ωB97M-V//ωB97X-D3(BJ) run on gas-phase dissociative electron attachment e⁻ + Sn(NMe2)3 → Sn(NMe2)2 + NMe2⁻ (remark: not checked against measurements) finished: 0 K thermochemical limit for the reaction = 0.31 eV
DFT-LDA run on polar Pca2₁ phase of HfO2 with 12.5 cat.% La and 12.5 cat.% Nb, stress-free, one quasi-random Hf24La4Nb4O64 cell, uniform polarization reversal through the tetragonal structure (remark: the same calculation in r2SCAN+rVV10 missed its lab check; real films switch at far lower fields) finished: forward-switching intrinsic E_c, from the steepest gradient of the energy–polarization path = 7.5 MV/cm, intrinsic E_c from the steepest slope of the path (backward) = 9.6 MV/cm
rev-vdW-DF2//r2SCAN+rVV10 run on amorphous WO3 with 4.1 OH/nm² (model of the native oxide on W), reaction [C4H9O3P]H* + MoCl5 → [C4H9O3P]MoCl4* + HCl at a full inhibitor layer of butylphosphonic acid (bound by BuPO3H2 + OH* → PC4H10O3* + H2O; 1.4 per nm²), less one molecule per cell,, 1.46 nm² cell (remark: not checked against measurements; one patch of a glass that a learned potential made) finished: reaction energy from the separated reactants to the separated products = -0.03 eV
r2SCAN+rVV10 run on pristine β-Ga2O3(010), reaction GaCl3(NH3)* + 3 H* (on O) → Ga vacancy holding 3 H + GaCl3(NH3)(g) at a top Ga atom (originally bonded to 3 O), 1.37 nm² cell (remark: not checked against measurements; a state may be metastable; the surface is metastable, as it has a lower form) finished: etch product desorption energy = 3.16 eV
scalar-relativistic CCSD(T) run on pair of neutral Fe and Ni atoms in vacuum, lowest electronic state found, relative to the separate atoms (remark: not checked against measurements) finished: V(r = 0.25 Å) = 7817.6 eV, V(r = 0.3 Å) = 5049.3 eV, V(r = 0.35 Å) = 3442.2 eV, V(r = 0.4 Å) = 2425.4 eV, V(r = 0.45 Å) = 1662.0 eV, V(r = 0.6 Å) = 593.2 eV
scalar-relativistic r2SCAN run on pair of neutral Se and Rh atoms in vacuum, lowest electronic state found, spin-unrestricted finished: ⟨S²⟩ at 0.7 Å = 0.76, ⟨S²⟩ at 0.8 Å = 0.76, ⟨S²⟩ at 0.9 Å = 0.75, ⟨S²⟩ at 1 Å = 3.76, ⟨S²⟩ at 1.1 Å = 3.76, ⟨S²⟩ at 1.2 Å = 3.76
scalar-relativistic r2SCAN run on pair of neutral Mn and Se atoms in vacuum, lowest electronic state found, spin-unrestricted finished: 2M_S at R = 0.25 Å = 1, 2M_S at R = 0.3 Å = 3, 2M_S at R = 0.35 Å = 1, 2M_S at R = 0.4 Å = 1, 2M_S at R = 0.45 Å = 1, 2M_S at R = 0.5 Å = 1
HSE run on ordered Hf0.5Zr0.5O2 (space group Pc), C_{O}, polar orthorhombic phase, Hf and Zr in alternate (001) planes, charge +1, spin 1/2, on the O site with 2 Hf and 2 Zr at a mean 2.19 Å, about C1 symmetry, nucleus: O with 1 C at 1.43 Å, 2 Zr at 2.14 to 2.17 Å and 2 Hf at 2.72 to 2.75 Å, 1.43 Å from the atom with the most spin (remark: this charge is never the stable one) finished: principal component of A(¹⁷O) with the smallest absolute value = 5.54 MHz, ¹⁷O principal hyperfine coupling constant (middle by magnitude) = 7.68 MHz, ¹⁷O principal hyperfine coupling constant (largest in magnitude) = -51.1 MHz, core-polarization contribution to the ¹⁷O isotropic hyperfine coupling constant = 14.9 MHz
r²SCAN run on N_O defect in a-Ga-Zn-O (Ga/Zn = 1/5), at an O site originally bonded to Ga at 1.82 Å, Zn at 1.96 Å, Zn at 2.02 Å, Zn at 2.38 Å (remark: a learned potential made the glass; not checked against measurements, and a related check on crystals missed; a single hole may be bound too weakly; one site in one model) finished: correlation energy U including structural relaxation = 0.54 eV
HSE run on oxygen vacancy near the Al2O3/Al0.25Ga0.75N(0001) interface, 4.7 Å into the amorphous Al2O3 from interface 2, the N face, (000-1), of Al0.25Ga0.75N against Al2O3, at a site bonded to 3 Al (remark: one site in one model; a lower structure may be missing; this method missed its lab check) finished: ε(+2/+1) − E_VBM, Al0.25Ga0.75N = 2.79 eV, energy from the +2/+1 defect transition level up to the Al0.25Ga0.75N CBM = 0.92 eV, Fermi level above the amorphous Al2O3 VBM at which charge states +2 and +1 have equal formation energy = 3.44 eV, E_CBM(a-Al2O3) − ε(+2/+1) = 1.99 eV
RPBE//rev-vdW-DF2 run on CH3I* on Si-terminated TiSi2(021) (C49 phase, cell with a < c < b) (remark: the same calculation in rev-vdW-DF2 missed its lab check) finished: adsorbate binding energy (negative = attractive) = 0.09 eV, formation energy E_f with respect to gaseous CH4, HI and H2 = 0.83 eV
LAK run on K3Au5Pb (space group Imma), r2SCAN structure, axes a < c < b finished: Fermi velocity averaged over the Fermi surface = 6.50 ×10⁵ m/s
r2SCAN-D4//ωB97X-D3(BJ) run on gaseous H3PO4, name: phosphoric acid (remark: not checked against measurements; the ion is at best metastable) finished: EA_ad = 0.10 eV, vertical detachment energy (VDE) of the anion = 0.61 eV
r²SCAN run on a-InZnO (In:Zn = 1:3), In atom (bonded to 5 O; 3.77 Å from the defect) at interstitial H (charge -1; as H on metal; nearest metals Zn at 1.6 Å, Zn at 1.7 Å, Zn at 2.6 Å, Zn at 2.6 Å and Zn at 2.8 Å) (remark: not checked against measurements; a learned potential made the glass; usually not the lowest form at this charge; includes a lasting rearrangement of the glass; without the cell's charged background, about 0.2 eV higher per unit of positive charge; with the core hole its sign may differ) finished: initial-state contribution to the In 1s binding energy shift from the average over In atoms in the defect-free film = 0.12 eV, initial-state In 1s core-level binding energy shift relative to the same atom in the defect-free structure = -0.07 eV
PBEsol on HSE06 geometries run on disilicon dinitride oxide (space group Cmc2_1), F_{O}–V_{Si}, charge -1, spin 1, about C1 symmetry, nucleus: Si with 1 O at 1.62 Å and 3 N at 1.69 to 1.74 Å, 3.41 Å from the atom with the most spin finished: Voronoi atomic spin population ρ = 0.004 electrons
r2SCAN+rVV10 run on bare α-Al2O3(0001), surface O atom (bonded to 3 Al, and to Mg of the adsorbate; 0.1 Å below the adsorbate-free surface's top heavy atom; one of 3 alike) beside intact adsorbed MgCp2, coverage 0.73 per nm² (remark: partly dissociated, with a bond stretched by over 18%) finished: minimum bond distance r_min(O–Al) = 1.80 Å, largest bond length d(O–Al) = 1.97 Å, surface–adsorbate O–Mg bond length = 2.07 Å
ωB97M-V//ωB97X-D3(BJ) run on gas-phase dissociation FeCpMe(CO)⁻ → FeCp(CO)⁻ + CH3 (remark: not checked against measurements; spin-contaminated) finished: E_diss at 0 K = 2.29 eV
PBEsol on HSE06 geometries run on 4H-carborundum, V_{Si}, 4H polytype, charge -1, spin 3/2, on the hexagonal site of Si, about C3v symmetry, nucleus: Si with 4 C at 1.89 Å, 4.66 Å from the atom with the most spin, mean of 3 alike (remark: the isotropic part lacks core polarization) finished: ²⁹Si isotropic hyperfine coupling constant = -1.43 MHz, A_dip(²⁹Si) (A∥ = A_iso + 2A_dip) = -0.30 MHz
r2SCAN on r2SCAN+rVV10 geometries run on bare Cu(111), surface Cu atom (bonded to 9 Cu, and to O of the adsorbate; 0.1 Å above the adsorbate-free surface's top heavy atom; one of 2 alike) beside intact adsorbed HCHO, coverage 1.14 per nm² finished: net Bader charge of the copper atom in the ground state = 0.18 e, atoms-in-molecules (AIM) charge on Cu with the core vacancy present and its charge counted = 0.67 e
r2SCAN+rVV10 run on perovskite SrTiO3 with 4 Ca for Sr in 8 formula units, one quasi-random cell, (001) film at -1% biaxial strain, space group Pm (remark: not checked against measurements; for one orientation of the dopants) finished: O-projected weight of the valence band edge = 0.97, relative contribution of Ti orbitals to the CB edge = 0.94
RPBE run on Ag/Ru(0001) (single adatom), unreacted with the surface (remark: the same calculation in r2SCAN+rVV10 missed its lab check) finished: binding energy relative to the free atom (positive = bound) = 2.14 eV
r2SCAN on r2SCAN+rVV10 geometries run on α-cristobalite SiO2(101) with 4.9 single silanols per nm², Zn atom (in C2H5Zn; bonded to C, and to O of the surface) of the adsorbed product of the step O-SiMe3* + ZnEt2 → O-ZnEt* + SiMe3Et (earlier: SiMe3(NMe2) binds at O-H and loses NMe2 as HNMe2), coverage 0.61 per nm² (remark: the product may have lower forms) finished: net Bader charge of the zinc atom in the ground state = 1.03 e, atoms-in-molecules (AIM) charge on Zn with the core vacancy present and its charge counted = 1.60 e, adsorbate's uptake of Bader electrons in response to core ionisation (overstates the charge transfer) = 0.20
optB88-vdW//rev-vdW-DF2 run on SiF adsorbate layer on Si-terminated PtSi(011), indexed with b < a < c, 1.58 nm² cell (remark: not checked against measurements; the surface itself rearranges) finished: ΔE_f per adsorbate at θ = 10.8 nm⁻² (ref. HF(g), SiH4(g), H2(g)) = -1.39 eV
HSE06 on r2SCAN+rVV10 geometries run on free-standing (100) slab of polar orthorhombic (Pca21) HfO2 with 6 cation layers, polar axis c, at -3% biaxial strain, bare (remark: this method missed its lab check; the k-mesh can miss a band edge) finished: IE from the bulk valence band edge (two-face mean) = 8.93 eV
r²SCAN run on alpha-calcium difluoride, F_{i}, in its lowest form at each charge (remark: the supercell may bias an open shell's anisotropy; not checked against measurements) finished: strain derivative of the formation energy in charge state 0 under tensile biaxial strain in the (001) plane = -50 meV/%, rate of change of the formation energy with uniaxial-stress tensile strain along [110], q = 0, lowest value over orientations = -30 meV/%, strain derivative of the defect formation energy for uniaxial stress along [110] (tensile strain positive), charge state 0, maximum over defect orientations = 3 meV/%
GGA-PBEsol run on wolfram (space group Im-3m), substitutional Pd on the W site at the 1/2⟨111⟩ 71° mixed dislocation, Burgers vector 1/2⟨111⟩, line along ⟨111⟩, glide plane (110), one defect per 8.2 Å of line finished: shortest interatomic distance to Pd at the core = 2.51 Å, q_Löwdin(Pd) at the dislocation core = 0.34 e, lowest-energy site to core center distance = 1.3 Å, excess Voronoi volume of its most stable site in the clean dislocation core = -3.1 %
CCSD(T)//ωB97X-D3(BJ) run on F atom loss from gaseous MoF6 to form MoF5 (remark: not checked against measurements; some of this molecule's thresholds have a large triples correction) finished: bond dissociation energy D_0 = 3.70 eV
PBEsol ΔSCF on r2SCAN+rVV10 geometries run on clean amorphous InGaZnO4, surface Ga atom (bonded to 3 O, and to O of the adsorbate; 2.0 Å below the adsorbate-free surface's top heavy atom) beside intact adsorbed CO2, coverage 0.86 per nm² (remark: its lab check passed, but had no case like this; one small patch, and a learned potential made the glass; its calibration, in a metal, may not carry over; a bond of the surface opens) finished: Ga 2p3/2 binding energy (referenced to the vacuum level of the adsorbate-free surface, calibrated to one measured line) = 1123.28 eV
r2SCAN+rVV10 run on wurtzite AlN doped with 16.7% Lu on the cation sites, (0001) film at 0% biaxial strain, one quasi-random Al40Lu8N48 cell (remark: not checked against measurements) finished: static dielectric constant in the c-plane, strain-clamped = 8.59, ε_33^S (static) = 10.68
RPBE run on elemental tantalum (space group Im-3m), in hydrostatic tension (remark: past the first instability in r2SCAN) finished: negative pressure −P at an average linear strain of 20% = 33.8 GPa, negative pressure −P at an average linear strain of 22% = 33.0 GPa
RPA@PBEsol//r2SCAN+rVV10 run on AlMe2Cl on the (100) face of bare TiN, coverage 0.86 per nm², intact (remark: not checked against measurements; counts from the monomer, though the vapour can be largely dimers) finished: electronic adsorption energy ΔE_ads, exothermic negative = -2.05 eV
HSE06+rVV10 on r2SCAN+rVV10 geometries run on one K atom on free-standing pristine monolayer 1T-HfS2, where it lands, in a periodic sheet of 48 atoms (remark: the spin state depends on the k-mesh) finished: ε_HOMO relative to E_vac on the atom's side = -3.97 eV, absolute LUMO level on the vacuum scale, atom side = -3.72 eV